{"formula": "tetragonal WPd3", "sg": "I4/mmm", "case": "under uniaxial strain of -1% in the [110] direction", "xc": "HSE06", "remark": "without LO-TO splitting", "top zone-centre optical mode [cm⁻¹]": 245}